r²SCAN+rVV10 gives CoAg2Cu (R3m) a net magnetization of 0.48 μB per atom.

SOGGA predicts that the (100) surface of PuPt2Si2 (P4/nmm) (film 6.3 angstroms in thickness) (remark: not the ground state) has a net magnetization of 1.11 μB per atom.

r2SCAN predicts that the (10-11) surface of RuIr2Co2 (R-3m) (film 9.1 angstroms in thickness) has a net magnetization of 1.05 μB per atom.

r2SCAN predicts that MnFe2B (I-4) has a net magnetization of 1.86 μB per atom.

r2SCAN gives Mo3PbO8 (Immm) a net magnetization of 0.33 μB per atom.

LDA gives AlB2-type chromium diboride (P6/mmm) a net magnetization of 0.13 μB per atom.

AM05 gives Ta5Fe (P4/mmm) a net magnetization of 0.06 μB per atom.

r2SCAN gives a (010) slab of Mn2Ag2AlS6 (about 10 Å thick, orientation given in the ordered crystal's axes, with selenium in place of the outermost sulfur) a net magnetization of 0.54 μB per atom.